Crystal & Space group & System & Functional & Work function [eV] \\
\hline
Au6HfMg5 (100) & C2/m & thickness t = 20.9 Å & SG4 & 4.05 \\